Calculated properties

Au5Zn (P-62m) was studied in SevenNet-l3i5 (machine-learned potential), where its ΔE_f equals -0.09 eV per atom.
Within HSE06, O6Si3Sn (R-3) is found to have a calculated band-gap energy of 1.99 eV.
C15 Ir2U was studied in SevenNet-l3i5 (machine-learned potential), where its ΔE_f equals -0.55 eV per atom.
Within G0W0+BSE, F5Na (I41/amd) (pressure: 20 GPa) (remark: doubtful: the k-mesh, or the interpolation on it, may be too coarse) is found to have a lowest direct exciton binding energy of 0.285 eV, an excitation energy of the lowest-lying bright excitonic state of 1.752 eV and an onset energy of strong light absorption (abs. coeff. 10/μm) of 1.521 eV.